Simulation summary

1. Au (gold): PBEsol λe-ph 0.166, average distance an electron travels between collisions at 300 K 35.98 nm [lab value: electron–phonon coupling constant = 0.13 (femtosecond pump-probe reflectivity)]
2. B2 TiRu (Pm-3m): r²SCAN λe-ph 0.130, average distance an electron travels between collisions at 300 K 37.03 nm
3. WNbC2 (Pmm2), on the lattice of WVC2: PBEsol λe-ph 0.511, average distance an electron travels between collisions at 300 K 5.986 nm
4. fcc zirconium: PBEsol λe-ph 1.284, average distance an electron travels between collisions at 300 K 1.962 nm [lab value: Zr (hcp, P63/mmc): electron–phonon coupling constant = 0.41]